- α-quartz SiO2, carbon-on-oxygen substitution (C_{O}), total spin moment of 0 μB in the +2 charge state and 1 μB in the +1 charge state: DD-r²SCAN (remark: one charge is never the lowest (negative U); such values missed their lab check) lattice relaxation energy in charge state +2, starting from the relaxed structure of charge state +1 1.66 eV, Huang–Rhys factor for lattice relaxation after the charge-state change +1 → +2, evaluated in charge state +2 24, effective phonon energy ħΩ in charge state +2, along the +2/+1 configuration coordinate 63 meV, lattice relaxation energy in charge state +1, starting from the relaxed structure of charge state +2 1.66 eV, Huang–Rhys factor for lattice relaxation after the charge-state change +2 → +1, evaluated in charge state +1 23, effective phonon energy ħΩ in charge state +1, along the +2/+1 configuration coordinate 64 meV
- monoclinic HfO2 (space group P2_1/c, No. 14), calcium-on-hafnium substitution (Ca_{Hf}), lowest formation energy configuration for each q: r²SCAN (remark: not checked against measurements) Ω_rel for q = -2 with E_F at the valence-band maximum 9.7 Å^3, relaxation volume (charge state -2, electron reservoir at the CBM) 8.0 Å^3, strain derivative of the defect formation energy, dE_f/dε, for biaxial tension in the (001) plane, q = -2, E_F at the VBM -206 meV/%, strain derivative of the defect formation energy under uniaxial tension along [100], charge state -2, Fermi level at the VBM -129 meV/%
- diamond(100)(2×1) + 7.9 F/nm², adsorbed on the bare symmetric-dimer surface, removal of one surface atom as CF(g), 1.01 nm² surface cell: rev-vdW-DF2//r²SCAN+rVV10 (remark: not checked against measurements; an upper bound; its electronic state is in doubt; r2SCAN+rVV10's magnetism here may be an artefact) E_rem, lowest value among the sites found, any ligands sourced from the surface 8.61 eV
- nitrided SiO2 layer on Si(110), Si dangling bond (backed by three Si, a centre of the Pb family) near the interface, d_int = 0.8 Å (in Si, from interface #1): HSE06 (remark: one site in one model) spin-only total magnetic moment of the supercell, charge state 0 1 μ_B, Si–Si bond length, the shortest bond of the Si atom, in charge state 0 2.321 Å, q_IAO(Si), charge state 0 -0.10 e, largest Hirshfeld atomic magnetic moment, on Si, in charge state 0 0.57 μ_B
- clean Si(001)-(2×1) surface, band of the twist of SiH2 bonded to C and Si (mixed with the rock of CH3 bonded to Si; one mode per cell) at the reacting site after the step SiH3CH3(g) → SiH2CH3* + H* (at the two atoms of one dimer (bare Si and bare Si)), cell area 2.4 nm²: PBEsol (remark: not checked against measurements; the product may have lower forms; rough, from few k-points) in-plane IR intensity per cell (x + y) 8.5 km/mol
- gaseous FCN, name: cyanogen fluoride: B2GP-PLYP-D3(BJ)//ωB97X-D3(BJ) vertical ionization energy 13.64 eV, IE_ad 13.24 eV, adiabatic EA 0.32 eV
- slab model of the orthorhombic Pca21 ZrO2 (001) surface (free-standing, 6 cation layers), 27 Å² surface cell with 1 N on the positive face and 1 F on the negative, each in place of one O, polar along [001]: r²SCAN+rVV10 (remark: not checked against measurements; the k-mesh can miss a band edge) electron affinity E_vac − E_C (bulk E_C, surface with positive bound polarization charge) 3.74 eV, electron affinity E_vac − E_C (bulk E_C, surface with negative bound polarization charge) 3.23 eV
- 4H-SiC (space group P63mc), N on C's site next to P on C's site, 4H polytype, charge 0, on the C site with 4 Si at 1.89 Å and the C site with 4 Si at 1.88 to 1.90 Å, atom: Si with 2 C at 1.87 to 1.88 Å, 1 N at 1.93 Å, 1 P at 2.29 Å and 3 Si at 2.47 to 2.65 Å, 1.9 Å from the defect: r²SCAN ΔSCF (remark: such values missed their lab check; the frozen core may make Si's shifts 10 to 20% too large) Si 2p XPS chemical shift vs. the equivalent site in the defect-free crystal -0.47 eV, Si 2p BE shift referenced to the mean over Si sites in the pristine host -0.49 eV, Si 2p initial-state CLS vs. the equivalent site in defect-free bulk -0.08 eV, final-state contribution to the Si 2p core-level shift relative to the same site in the perfect crystal -0.39 eV
- decomposition of surface-bound MoF6 to surface-bound MoF5 and F on Mo(110) with 10.7 coadsorbed NH per nm², surface cell area 1.12 nm²: harmonic transition-state theory on optB88-vdW//rev-vdW-DF2 (remark: the same calculation in rev-vdW-DF2 missed its lab check on clean surfaces' barriers; any barrier to entering the layer is left out; DFT didn't follow the whole path; may be too fast, as any rise to the separated fragments isn't counted) log10(reaction probability per collision from the gas) at 300 °C, site blocking by the layer ignored 0.0
- a-InGaZnO (In:Ga:Zn = 2:3:1), O atom (bonded to 1 In, 1 Ga and 1 Zn; 2.74 Å from the defect) at an O vacancy holding one H (charge +1; as H on metal; the missing O was bonded to 1 In, 2 Ga and 1 Zn; nearest metals Ga at 2.0 Å, Ga at 2.2 Å, Zn at 2.2 Å, In at 2.6 Å and Ga at 2.9 Å): r²SCAN (remark: not checked against measurements; a learned potential made the glass; includes a lasting rearrangement of the glass; without the cell's charged background, about 0.2 eV higher per unit of positive charge; with the core hole its sign may differ) ΔE_B(O 1s, initial state) with respect to the pristine-film O average -0.10 eV, initial-state O 1s core-level shift (CLS) from the same atom's binding energy in the pristine structure 0.22 eV
- beta-Si3N4 (space group P6_3/m, No. 176), vacancy–germanium defect pair (v_{N}–Ge_{Si}), N site in a shell of 3 Si, mean radius 1.73 Å, charge states +3 and +2 with net moments of 0 μB and 1 μB respectively: HISS (remark: one charge is never the lowest (negative U); such values missed their lab check) vertical PL energy, conduction band electron captured by the defect at q = +3 3.26 eV, vertical photoionization energy for hole emission from charge state +3 3.37 eV
- Si4O5N2 glass, one Ne atom: transition-state theory on r²SCAN on r²SCAN+rVV10 geometries (remark: not checked against measurements; a learned potential made the glass; uncertain by an order of magnitude or more; a real film may be far more permeable; in some cells the top is approximate, as no saddle converged, or the barrier is only a lower bound for its path) log10 permeability in mol/(m s Pa) at 25 °C (dilute-gas limit, median of 5 cells) -27.0, log10 permeability in mol/(m s Pa) at 200 °C (dilute-gas limit, median of 5 cells) -22.0, log10 permeability in mol/(m s Pa) at 400 °C (dilute-gas limit, median of 5 cells) -19.5, log10 permeability in mol/(m s Pa) at 900 °C (dilute-gas limit, median of 5 cells) -16.9